{"formula": "HfCu2As2", "sg": "P-3m1", "xc": "DFT-r2SCAN", "D_calc [g cm⁻³]": 8.97, "energy relative to competing phases [meV/atom]": 4, "atomization energy per atom [eV/atom]": 4.49, "total density of states (TDOS) at EF [per eV per atom]": 0.12}